Calculations on the reaction Ru(acac)2(CO)* → Ru(acac)2* + CO* on Ru(10-15) (acac: acetylacetonate) with rev-vdW-DF2 (remark: this method puts whole depositions too far uphill) yield a ΔrE for separately adsorbed species of -0.46 eV.